Simulation summary

| Crystal | Space group | System | Theory | Result | measured |
|---|---|---|---|---|---|
| trigonal Hf2NF2 | P-3m1, trigonal | - | r2SCAN+rVV10 | planar-surface αs 38 %; plasmonic quality factor −ε1/ε2 at 633 nm 0.17; R(633 nm) 55 %; variation of reflectance R with polarisation at 633 nm 39 points | - |
| hexagonal Zr3Mo2Ga3B | P63/mcm, hexagonal | - | DFT (r2SCAN) | density 7.76 g cm⁻³; energy above the lowest-energy combination of other phases 38 meV per atom; cohesive energy 5.37 eV atom⁻¹; density of states at the Fermi energy 0.53 per eV per atom | - |
| rocksalt thorium mononitride | - | - | DFT (r2SCAN) | phonon-limited resistivity at 300 K along the most conductive direction (r2SCAN) 21.23 uOhm cm | - |
| cubic Sr3AsCl3 | Pm-3m, cubic | - | hybrid DFT (HSE06) | computed energy band gap 2.48 eV | - |
| ScPdAs | F-43m | - | r2SCAN+rVV10 | density 6.70 g cm⁻³; energy above the lowest-energy combination of other phases 89 meV per atom; cohesive energy 5.05 eV atom⁻¹ | - |
| trigonal dimolybdenum carbide | P-31m, trigonal | - | phonons alone in PBEsol, at 300 K | electron MFP at 300 K 2.7 nm | - |
| NiAs-type aluminum phosphide | P63/mmc, hexagonal | - | DFT (r2SCAN) | density 3.01 g cm⁻³; energy above the lowest-energy combination of other phases 309 meV per atom; cohesive energy 3.93 eV atom⁻¹; density of states at the Fermi energy 0.10 per eV per atom | AlP (F-43m): cohesive energy 4.26 eV per atom (bulk 3D crystal); AlP (cubic, F-43m): density 2.4 g/cm³ (300 K) |
| CuIn2P5 | I-4 | - | DFT (r2SCAN) | average volume per atom 21.0 Å^3/atom | - |
| RbSbB2O6 | Pmn21 | - | DFT (r2SCAN) | magnetic moment 0.00 μ_B/atom | - |
| monoclinic antimony phosphate | P21/m, monoclinic | - | hybrid DFT (HSE06) | computed min. direct gap 5.82 eV | - |
| trigonal HgAsO3 | P-31m, trigonal | gap: HSE06, wavelength: 589, thickness: 500 | an independent-particle absorption spectrum with spin-orbit coupling (r2SCAN, with HSE06's shift) | computed absorption onset relative to the band gap with spin–orbit coupling 0.34 eV; real part of the complex refractive index at 589 nm including spin-orbit effects 2.09; Δn (589 nm, with SOC) 0.338 | - |
| trigonal Sc2H2O | P-3m1, trigonal | - | DFT (r2SCAN) | magnetic moment 0.00 μ_B/atom | - |
| hexagonal ordered LiMg1.5Hg1.5 | P63/mcm, hexagonal | - | DFT (r2SCAN) | minimum principal-axis plasma energy ħω_p,min 5.05 eV; ωp,mid/ωp,max (principal values) 0.73 | - |
| monoclinic AgAsS2 | Cc, monoclinic | - | hybrid DFT (HSE06) | computed energy band gap 1.02 eV | AgAsS2 (phase not stated): band gap 2.11 eV (295 K, indirect, polarization parallel to crystal axis, indirect absorption edge) |
| orthorhombic TcAs | Pnma, orthorhombic | - | DFT (r2SCAN) | magnetic moment 0.00 μ_B/atom | - |
| cubic Au3TaTe4 | P-43m, cubic | - | DFT (PBEsol) | magnetic moment 0.00 μ_B/atom | - |
| rhombohedral LiIn3Bi | R3m, rhombohedral | - | r2SCAN+rVV10 | magnetic moment 0.00 μ_B/atom | - |
| SrNi2Ga5 | Immm | - | DFT (r2SCAN) | ΔHf -0.46 eV atom⁻¹ | - |
| tetragonal ordered In0.5Al0.5O | I-42d, tetragonal | - | hybrid DFT (HSE06) | magnetic moment 0.00 μ_B/atom | - |
| monoclinic ordered K1.5Na1.5Sb | P21/m, monoclinic | - | r2SCAN+rVV10 | density 2.55 g cm⁻³; energy above the lowest-energy combination of other phases 20 meV per atom; cohesive energy 2.03 eV atom⁻¹ | - |
| orthorhombic KVTeO6 | Pnma, orthorhombic | - | r2SCAN+rVV10 | static dielectric constant κ 32.0 | - |
| trigonal SrAlSiH | P3m1, trigonal | - | a fit to the RPA's screening (on r2SCAN's bands) | screening parameter 1.19 Å⁻¹ | - |
| hexagonal BaCuSb | P63/mmc, hexagonal | - | DFT (r2SCAN) | magnetic moment 0.00 μ_B/atom | - |
| triclinic RbSbS2 | P-1, triclinic | - | hybrid DFT (HSE06) | computed energy band gap 2.73 eV | - |